DFT results

crystal; space group; method; result
ordered Hg0.8Zn0.2Te0.2Se0.8; #119; r2SCAN+rVV10; "particle elongation (Gibbs–Wulff construction) 1; flatness of the equilibrium crystal habit 1.37; dominant facet family's share of the equilibrium crystal shape (ECS) area 44 %; Wulff-shape surface energy Σγ_hkl A_hkl/ΣA_hkl 0.29 J/m2; formation energy at a particle size of 5 nm -0.243 eV per atom; degree of sphericity of the equilibrium crystal habit 0.90"
Cu2AlS3; #9; r2SCAN+rVV10; "particle elongation (Gibbs–Wulff construction) 1.1; flatness of the equilibrium crystal habit 1.01; Wulff-shape surface energy Σγ_hkl A_hkl/ΣA_hkl 0.775 J/m2; formation energy at a particle size of 5 nm -0.632 eV per atom; degree of sphericity of the equilibrium crystal habit 0.94"
TbNiGe; Pnma; r2SCAN meta-GGA; "particle elongation (Gibbs–Wulff construction) 1.2; flatness of the equilibrium crystal habit 1.11; dominant facet family's share of the equilibrium crystal shape (ECS) area 42 %; Wulff-shape surface energy Σγ_hkl A_hkl/ΣA_hkl 1.32 J/m2; formation energy at a particle size of 5 nm -0.648 eV per atom; degree of sphericity of the equilibrium crystal habit 0.92"
ZnBiSb; #12; r2SCAN+rVV10; "particle elongation (Gibbs–Wulff construction) 1.13; flatness of the equilibrium crystal habit 1.347; dominant facet family's share of the equilibrium crystal shape (ECS) area 37 %; Wulff-shape surface energy Σγ_hkl A_hkl/ΣA_hkl 0.29 J/m2; formation energy at a particle size of 5 nm 0.247 eV per atom; degree of sphericity of the equilibrium crystal habit 0.89"
Ba2ZnSe3; #62; r2SCAN meta-GGA; "particle elongation (Gibbs–Wulff construction) 1.16; flatness of the equilibrium crystal habit 1.04; dominant facet family's share of the equilibrium crystal shape (ECS) area 44 %; Wulff-shape surface energy Σγ_hkl A_hkl/ΣA_hkl 0.421 J/m2; formation energy at a particle size of 5 nm -1.775 eV per atom; degree of sphericity of the equilibrium crystal habit 0.89"
HfTaC; Pnma; r2SCAN meta-GGA; "particle elongation (Gibbs–Wulff construction) 1.05; flatness of the equilibrium crystal habit 1.055; dominant facet family's share of the equilibrium crystal shape (ECS) area 34 %; Wulff-shape surface energy Σγ_hkl A_hkl/ΣA_hkl 2.66 J/m2; formation energy at a particle size of 5 nm -0.367 eV per atom; degree of sphericity of the equilibrium crystal habit 0.95"
KNi2In9; P6/mmm; r2SCAN+rVV10; "particle elongation (Gibbs–Wulff construction) 1; flatness of the equilibrium crystal habit 1.07; dominant facet family's share of the equilibrium crystal shape (ECS) area 48 %; Wulff-shape surface energy Σγ_hkl A_hkl/ΣA_hkl 0.71 J/m2; formation energy at a particle size of 5 nm -0.063 eV per atom; degree of sphericity of the equilibrium crystal habit 0.96"
Zr6N5; C2/m; r2SCAN meta-GGA; "particle elongation (Gibbs–Wulff construction) 1.02; flatness of the equilibrium crystal habit 1; dominant facet family's share of the equilibrium crystal shape (ECS) area 67 %; Wulff-shape surface energy Σγ_hkl A_hkl/ΣA_hkl 1.581 J/m2; formation energy at a particle size of 5 nm -1.604 eV per atom; degree of sphericity of the equilibrium crystal habit 0.81"
Sr6Cd2O; #14; r2SCAN+rVV10; "particle elongation (Gibbs–Wulff construction) 1.11; flatness of the equilibrium crystal habit 1.07; dominant facet family's share of the equilibrium crystal shape (ECS) area 16 %; Wulff-shape surface energy Σγ_hkl A_hkl/ΣA_hkl 0.539 J/m2; formation energy at a particle size of 5 nm -0.626 eV per atom; degree of sphericity of the equilibrium crystal habit 0.95"
YGa2; #191; r2SCAN+rVV10; "particle elongation (Gibbs–Wulff construction) 1; flatness of the equilibrium crystal habit 1.07; Wulff-shape surface energy Σγ_hkl A_hkl/ΣA_hkl 1.35 J/m2; formation energy at a particle size of 5 nm -0.563 eV per atom; degree of sphericity of the equilibrium crystal habit 0.92"
FeCo5Ga2; #139; r2SCAN+rVV10; "particle elongation (Gibbs–Wulff construction) 1; flatness of the equilibrium crystal habit 1.01; Wulff-shape surface energy Σγ_hkl A_hkl/ΣA_hkl 2.33 J/m2; formation energy at a particle size of 5 nm 0.069 eV per atom; degree of sphericity of the equilibrium crystal habit 0.94"
orthorhombic Ba2SiO4; Pnma; r2SCAN meta-GGA; "particle elongation (Gibbs–Wulff construction) 1.02; flatness of the equilibrium crystal habit 1.16; dominant facet family's share of the equilibrium crystal shape (ECS) area 24 %; Wulff-shape surface energy Σγ_hkl A_hkl/ΣA_hkl 0.79 J/m2; formation energy at a particle size of 5 nm -3.163 eV per atom; degree of sphericity of the equilibrium crystal habit 0.937"
In5SnSb3Te; P1; r2SCAN+rVV10; "particle elongation (Gibbs–Wulff construction) 1.063; flatness of the equilibrium crystal habit 1.02; Wulff-shape surface energy Σγ_hkl A_hkl/ΣA_hkl 0.56 J/m2; formation energy at a particle size of 5 nm -0.041 eV per atom; degree of sphericity of the equilibrium crystal habit 0.94"
Hf8N5; P-4m2; r2SCAN meta-GGA; "particle elongation (Gibbs–Wulff construction) 1; flatness of the equilibrium crystal habit 1.02; dominant facet family's share of the equilibrium crystal shape (ECS) area 54.2 %; Wulff-shape surface energy Σγ_hkl A_hkl/ΣA_hkl 1.86 J/m2; formation energy at a particle size of 5 nm -1.246 eV per atom; degree of sphericity of the equilibrium crystal habit 0.87"
BaZn(CN2)2; Pbca; r2SCAN meta-GGA; "particle elongation (Gibbs–Wulff construction) 1.36; flatness of the equilibrium crystal habit 1.07; dominant facet family's share of the equilibrium crystal shape (ECS) area 30 %; Wulff-shape surface energy Σγ_hkl A_hkl/ΣA_hkl 0.56 J/m2; formation energy at a particle size of 5 nm -0.512 eV per atom; degree of sphericity of the equilibrium crystal habit 0.897"
Sc3Ru3BP2; #189; r2SCAN meta-GGA; "particle elongation (Gibbs–Wulff construction) 1; flatness of the equilibrium crystal habit 1.08; dominant facet family's share of the equilibrium crystal shape (ECS) area 47 %; Wulff-shape surface energy Σγ_hkl A_hkl/ΣA_hkl 2.147 J/m2; formation energy at a particle size of 5 nm -0.915 eV per atom; degree of sphericity of the equilibrium crystal habit 0.96"
Sc4TiN4; #87; r2SCAN+rVV10; "particle elongation (Gibbs–Wulff construction) 1; flatness of the equilibrium crystal habit 1.07; dominant facet family's share of the equilibrium crystal shape (ECS) area 62 %; Wulff-shape surface energy Σγ_hkl A_hkl/ΣA_hkl 1.697 J/m2; formation energy at a particle size of 5 nm -1.763 eV per atom; degree of sphericity of the equilibrium crystal habit 0.84"
Y3SnN2; #194; r2SCAN meta-GGA; "particle elongation (Gibbs–Wulff construction) 1.53; flatness of the equilibrium crystal habit 1; dominant facet family's share of the equilibrium crystal shape (ECS) area 42 %; Wulff-shape surface energy Σγ_hkl A_hkl/ΣA_hkl 1.29 J/m2; formation energy at a particle size of 5 nm -1.344 eV per atom; degree of sphericity of the equilibrium crystal habit 0.92"
Ba2Sr6Ni; #225; r2SCAN meta-GGA; "particle elongation (Gibbs–Wulff construction) 1; flatness of the equilibrium crystal habit 1; Wulff-shape surface energy Σγ_hkl A_hkl/ΣA_hkl 0.325 J/m2; formation energy at a particle size of 5 nm 0.143 eV per atom; degree of sphericity of the equilibrium crystal habit 0.93"
alpha-ZrSi; -; r2SCAN+rVV10; "particle elongation (Gibbs–Wulff construction) 1.1; flatness of the equilibrium crystal habit 1.06; dominant facet family's share of the equilibrium crystal shape (ECS) area 34 %; Wulff-shape surface energy Σγ_hkl A_hkl/ΣA_hkl 2.006 J/m2; formation energy at a particle size of 5 nm -0.718 eV per atom; degree of sphericity of the equilibrium crystal habit 0.93"
TiNb3Al2C2; #156; r2SCAN meta-GGA; "particle elongation (Gibbs–Wulff construction) 1.11; flatness of the equilibrium crystal habit 1; Wulff-shape surface energy Σγ_hkl A_hkl/ΣA_hkl 2.31 J/m2; formation energy at a particle size of 5 nm -0.389 eV per atom; degree of sphericity of the equilibrium crystal habit 0.92"
ScHfSi2; #38; r2SCAN meta-GGA; "particle elongation (Gibbs–Wulff construction) 1.09; flatness of the equilibrium crystal habit 1.093; dominant facet family's share of the equilibrium crystal shape (ECS) area 66 %; Wulff-shape surface energy Σγ_hkl A_hkl/ΣA_hkl 1.58 J/m2; formation energy at a particle size of 5 nm -0.618 eV per atom; degree of sphericity of the equilibrium crystal habit 0.90"
RhAs; Pnma; r2SCAN meta-GGA; "particle elongation (Gibbs–Wulff construction) 1.11; flatness of the equilibrium crystal habit 1.09; dominant facet family's share of the equilibrium crystal shape (ECS) area 37 %; Wulff-shape surface energy Σγ_hkl A_hkl/ΣA_hkl 0.857 J/m2; formation energy at a particle size of 5 nm -0.415 eV per atom; degree of sphericity of the equilibrium crystal habit 0.93"
HfZr2N3; #164; r2SCAN meta-GGA; "particle elongation (Gibbs–Wulff construction) 1; flatness of the equilibrium crystal habit 1; dominant facet family's share of the equilibrium crystal shape (ECS) area 95.8 %; Wulff-shape surface energy Σγ_hkl A_hkl/ΣA_hkl 1.62 J/m2; formation energy at a particle size of 5 nm -1.748 eV per atom; degree of sphericity of the equilibrium crystal habit 0.81"